* ordered MgSe0.75S0.25 in Pmn21: r2SCAN+rVV10 and r2SCAN (remark: signs depend on the cell's orientation) piezoelectric constant d15 10.4 pC/N, piezoelectric constant d24 10.5 pC/N, piezoelectric constant d31 5.4 pC/N, piezoelectric constant d32 5.5 pC/N, piezoelectric constant d33 -11.9 pC/N
* GaAl2P3 in Cc: r²SCAN (remark: signs depend on the cell's orientation) piezoelectric constant d11 -0.2 pC/N, piezoelectric constant d12 0.2 pC/N, piezoelectric constant d13 0.0 pC/N, piezoelectric constant d15 -0.4 pC/N, piezoelectric constant d24 -0.3 pC/N, piezoelectric constant d26 0.6 pC/N
* Ba3 Ge6 N4 O9 in P3: r²SCAN (remark: signs depend on the cell's orientation) piezoelectric constant d11 0.4 pC/N, piezoelectric constant d14 1.7 pC/N, piezoelectric constant d15 6.5 pC/N, piezoelectric constant d22 0.6 pC/N, piezoelectric constant d31 1.8 pC/N, piezoelectric constant d33 -4.0 pC/N
* Cd1 Hg2 S3 in Cc: r2SCAN+rVV10 and r2SCAN (remark: signs depend on the cell's orientation) piezoelectric constant d11 11.2 pC/N, piezoelectric constant d12 -11.6 pC/N, piezoelectric constant d13 0.4 pC/N, piezoelectric constant d15 15.3 pC/N, piezoelectric constant d24 17.0 pC/N, piezoelectric constant d26 -20.9 pC/N
* As2 Ba4 S1 in I-42d: r2SCAN+rVV10 and r2SCAN (remark: signs depend on the cell's orientation) piezoelectric constant d14 0.6 pC/N, piezoelectric constant d36 15.7 pC/N
* monoclinic gallium(III) sulfide in Cc: r²SCAN (remark: signs depend on the cell's orientation) piezoelectric constant d31 -1.6 pC/N, piezoelectric constant d32 -2.5 pC/N, piezoelectric constant d33 1.4 pC/N, piezoelectric constant d35 -3.4 pC/N
* NiFeV4O12 in C2: r2SCAN+U and HSE06 (remark: signs depend on the cell's orientation) piezoelectric constant d14 0.2 pC/N, piezoelectric constant d16 1.9 pC/N, piezoelectric constant d21 0.1 pC/N, piezoelectric constant d22 0.7 pC/N, piezoelectric constant d23 -0.3 pC/N, piezoelectric constant d25 1.8 pC/N
* ferroelectric tin thiohypodiphosphate: r²SCAN (remark: signs depend on the cell's orientation) piezoelectric constant d11 -15.6 pC/N, piezoelectric constant d12 -17.0 pC/N, piezoelectric constant d13 -37.5 pC/N, piezoelectric constant d15 85.2 pC/N, piezoelectric constant d24 28.8 pC/N, piezoelectric constant d26 -39.6 pC/N
* indium(III) selenide in Cc: r2SCAN+rVV10 and r2SCAN (remark: signs depend on the cell's orientation) piezoelectric constant d31 -2.2 pC/N, piezoelectric constant d32 -2.3 pC/N, piezoelectric constant d33 3.8 pC/N, piezoelectric constant d35 1.4 pC/N
* ZnBeSe2 in Cm: r²SCAN (remark: signs depend on the cell's orientation) piezoelectric constant d31 0.5 pC/N, piezoelectric constant d32 -0.3 pC/N, piezoelectric constant d33 0.0 pC/N, piezoelectric constant d35 0.0 pC/N
* P2 Se6 Tb1 Tl1 in P21: r2SCAN+rVV10 and r2SCAN (remark: signs depend on the cell's orientation) piezoelectric constant d34 -3.3 pC/N, piezoelectric constant d36 -1.0 pC/N
* zinc tin phosphide in P-4m2: r²SCAN (remark: signs depend on the cell's orientation) piezoelectric constant d15 0.4 pC/N, piezoelectric constant d31 -0.1 pC/N
* Y3Au3Bi4 in I-43d: r2SCAN+rVV10 and r2SCAN (remark: signs depend on the cell's orientation) piezoelectric constant d14 -19.2 pC/N
* MgH4C4O6 in I222: r²SCAN (remark: signs depend on the cell's orientation) piezoelectric constant d14 -3.7 pC/N, piezoelectric constant d25 3.6 pC/N, piezoelectric constant d36 2.4 pC/N
* Ag2HgGeSeS3 in Cm: r²SCAN (remark: signs depend on the cell's orientation) piezoelectric constant d11 -4.7 pC/N, piezoelectric constant d12 6.4 pC/N, piezoelectric constant d13 2.5 pC/N, piezoelectric constant d15 18.8 pC/N, piezoelectric constant d24 -19.3 pC/N, piezoelectric constant d26 6.8 pC/N
* LaInTeO6 in P312: r²SCAN (remark: signs depend on the cell's orientation) piezoelectric constant d14 -0.8 pC/N, piezoelectric constant d22 2.6 pC/N
* Ba4 Ga6 O12 S1 in I-43m: r²SCAN (remark: signs depend on the cell's orientation) piezoelectric constant d14 9.4 pC/N
* Cu2 S3 Se1 Sn1 Zn1 in P1: r²SCAN (remark: signs depend on the cell's orientation) piezoelectric constant d11 0.1 pC/N, piezoelectric constant d12 -0.2 pC/N, piezoelectric constant d13 0.1 pC/N, piezoelectric constant d14 2.6 pC/N, piezoelectric constant d15 -0.9 pC/N, piezoelectric constant d16 -0.9 pC/N
* Ag2 Ba1 S2 Se2 Sn1 in C2: r2SCAN+rVV10 and r2SCAN (remark: signs depend on the cell's orientation) piezoelectric constant d34 -1.6 pC/N, piezoelectric constant d36 9.2 pC/N
* AgIn5Te4Se4 in P-42m: r2SCAN+rVV10 and r2SCAN (remark: signs depend on the cell's orientation) piezoelectric constant d14 9.5 pC/N, piezoelectric constant d36 7.3 pC/N
* Ag2 Hg1 S2 Se2 Si1 in Fmm2: r²SCAN (remark: signs depend on the cell's orientation) piezoelectric constant d15 -24.1 pC/N, piezoelectric constant d24 17.5 pC/N, piezoelectric constant d31 1.7 pC/N, piezoelectric constant d32 3.7 pC/N, piezoelectric constant d33 -3.2 pC/N
* zinc sulphide in P63mc: r²SCAN (remark: signs depend on the cell's orientation) piezoelectric constant d15 -2.5 pC/N, piezoelectric constant d31 -0.8 pC/N, piezoelectric constant d33 1.6 pC/N
* stannite Cu2HgGeS4 in I-42m: r²SCAN (remark: signs depend on the cell's orientation) piezoelectric constant d14 -12.9 pC/N, piezoelectric constant d36 -2.8 pC/N
* In1 N4 P1 Zn2 in Pmn21: r²SCAN (remark: signs depend on the cell's orientation) piezoelectric constant d15 -4.7 pC/N, piezoelectric constant d24 -6.6 pC/N, piezoelectric constant d31 -2.4 pC/N, piezoelectric constant d32 -2.0 pC/N, piezoelectric constant d33 3.9 pC/N
* Li4Ta3NbO12 in R3: r²SCAN (remark: signs depend on the cell's orientation) piezoelectric constant d11 0.2 pC/N, piezoelectric constant d14 0.3 pC/N, piezoelectric constant d15 -38.7 pC/N, piezoelectric constant d22 13.0 pC/N, piezoelectric constant d31 1.5 pC/N, piezoelectric constant d33 -7.3 pC/N
* Cu1 In1 Mn1 Te3 in Cm: r2SCAN+rVV10 and PBEsol+U (remark: signs depend on the cell's orientation) piezoelectric constant d31 1.5 pC/N, piezoelectric constant d32 -0.1 pC/N, piezoelectric constant d33 -1.7 pC/N, piezoelectric constant d35 -0.8 pC/N
* Al1 Fe1 In2 O6 in R3: r2SCAN+U and HSE06 (remark: signs depend on the cell's orientation) piezoelectric constant d11 0.6 pC/N, piezoelectric constant d14 -0.5 pC/N, piezoelectric constant d15 -6.4 pC/N, piezoelectric constant d22 -0.9 pC/N, piezoelectric constant d31 0.5 pC/N, piezoelectric constant d33 -9.0 pC/N
* CuAl5Te8 in C2: r2SCAN+rVV10 and r2SCAN (remark: signs depend on the cell's orientation) piezoelectric constant d14 0.7 pC/N, piezoelectric constant d16 -1.2 pC/N, piezoelectric constant d21 -1.4 pC/N, piezoelectric constant d22 0.5 pC/N, piezoelectric constant d23 1.0 pC/N, piezoelectric constant d25 0.3 pC/N
* ordered Ba0.5Sr0.5Al2O4 in Imm2: r²SCAN (remark: signs depend on the cell's orientation) piezoelectric constant d15 1.9 pC/N, piezoelectric constant d24 0.1 pC/N, piezoelectric constant d31 0.5 pC/N, piezoelectric constant d32 4.6 pC/N, piezoelectric constant d33 -10.1 pC/N
* wurtzite GeSi in P63mc: r²SCAN (remark: signs depend on the cell's orientation) piezoelectric constant d15 -0.2 pC/N, piezoelectric constant d31 -0.1 pC/N, piezoelectric constant d33 0.1 pC/N
* Ba1 Ga2 Se4 in I422: r2SCAN+rVV10 and r2SCAN (remark: signs depend on the cell's orientation) piezoelectric constant d14 -6.5 pC/N
* orthorhombic GeS2 in Fdd2: r2SCAN+rVV10 and r2SCAN (remark: signs depend on the cell's orientation) piezoelectric constant d15 -1.3 pC/N, piezoelectric constant d24 -8.7 pC/N, piezoelectric constant d31 -2.1 pC/N, piezoelectric constant d32 1.1 pC/N, piezoelectric constant d33 -1.3 pC/N